Calculated properties

As2OSeS in P1 by rVV10 → formation energy -0.51 eV per atom
Li3PSe4 in P-43m by LAK → formation energy -0.86 eV per atom
Ge2BiAsTe5 in Cm by DFT (PBEsol) → formation energy -0.04 eV per atom
OsGaTl in I4mm by DFT (PBEsol) → formation energy 0.45 eV per atom
Au2Pd in I4/mmm by DFT (PBEsol) → formation energy -0.06 eV per atom
ZnGeTe2 in P3m1 by vdW-DF3-opt1 → formation energy -0.20 eV per atom
Sc2O2Se in P-3m1 by DFT (PBEsol) → formation energy -3.03 eV per atom
Nb2WTaC4 in Cm by DFT (r2SCAN) → formation energy -0.25 eV per atom